DFT results

gas-phase reaction SiCl3(OAc) → SiCl3 + OAc
functional: a collision-limit estimate on ωB97M(2)//PBE0-D3(BJ)
remark: not checked against measurements
upper limit of log10 k∞ (k∞ in s⁻¹) at 200 °C: -34.2
upper limit of log10 k∞ (k∞ in s⁻¹) at 300 °C: -24.8
upper limit of log10 k∞ (k∞ in s⁻¹) at 400 °C: -18.2

gas-phase reaction Ti(SiH3)(OMe)3 → Ti(SiH3)(OMe)2 + OMe
functional: a collision-limit estimate on ωB97M-V//PBE0-D3(BJ)
remark: not checked against measurements; unsure, as CCSD(T) disagrees
upper limit of log10 k∞ (k∞ in s⁻¹) at 200 °C: -25.0
upper limit of log10 k∞ (k∞ in s⁻¹) at 300 °C: -17.1
upper limit of log10 k∞ (k∞ in s⁻¹) at 400 °C: -11.6

gas-phase reaction [Sc(SH)3]2 → 2 Sc(SH)3
functional: a collision-limit estimate on r2SCAN-D4//PBE0-D3(BJ)
remark: not checked against measurements
upper limit of log10 k∞ (k∞ in s⁻¹) at 200 °C: -3.2
upper limit of log10 k∞ (k∞ in s⁻¹) at 300 °C: 0.9
upper limit of log10 k∞ (k∞ in s⁻¹) at 400 °C: 3.8

gas-phase reaction CrO2 → CrO + O
functional: a collision-limit estimate on ωB97M-V//PBE0-D3(BJ)
remark: not checked against measurements; unsure, as CCSD(T) disagrees
upper limit of log10 k∞ (k∞ in s⁻¹) at 200 °C: -37.4
upper limit of log10 k∞ (k∞ in s⁻¹) at 300 °C: -27.9
upper limit of log10 k∞ (k∞ in s⁻¹) at 400 °C: -21.3